compound	symmetry	method	remark	spin contribution to the Tm magnetic moment [μB]	expt.
hcp Tm	P6₃/mmc	PBE0	4f moments left out	0.38	ordered moment = 7 μB (hexagonal, for Tm, neutron diffraction)